DFT results

GGA-PBE predicts that ThCr2Si2-type BaCo2As2 (ferromagnetic (100) planes stacked antiferromagnetically) has an average DOS within approximately ±0.4 eV of the Fermi level of 0.860 states/eV per atom, a highest spin magnetic moment among all atomic sites of 0.000 Bohr magnetons and an E − E(FM start) of 16.81 meV per Co atom. r²SCAN predicts that CoPt3Si8 (space group Cmmm, orthorhombic) (at the lattice parameters of CoNi3Si8) has an average DOS within approximately ±0.4 eV of the Fermi level of 0.106 states/eV per atom. rSCAN gives Si3C2Ge (space group Cm, monoclinic) an average DOS within approximately ±0.4 eV of the Fermi level of 0.098 states/eV per atom. GGA-PBE predicts that TaMo3As4 (space group Fmm2, orthorhombic) has an average DOS within approximately ±0.4 eV of the Fermi level of 0.520 states/eV per atom and an energy difference ΔE with respect to the Pmm2 ordered configuration of 0.226 meV/atom.